{"compound": "LaCrP2O8", "space_group": "P-3", "system": "neutral P vacancy, 36-atom cell", "method": "PBE0", "remark": "doubtful", "calculated largest Eg near the Fermi energy [eV]": 1.441}
{"compound": "Sr2PbO4-type Cd2SnO4", "system": "P_O defect (5-fold site), 1 out of 16", "method": "HSE06", "calculated largest Eg near the Fermi energy [eV]": 0.402, "calculated gap between the highest occupied and lowest unoccupied levels [eV]": 0.000}
{"compound": "trigonal Al1 F6 Fr2 Li1", "space_group": "P-3m1", "system": "Ba_Fr defect, 1 out of 6", "method": "r2SCAN", "calculated largest Eg near the Fermi energy [eV]": 6.755, "calculated gap between the highest occupied and lowest unoccupied levels [eV]": 0.000}
{"compound": "S1 Se3 Zr2", "system": "As_Se defect (site 3 of 3) in a sheet, 1 out of 18", "method": "r2SCAN", "calculated largest Eg near the Fermi energy [eV]": 0.788, "calculated gap between the highest occupied and lowest unoccupied levels [eV]": 0.000}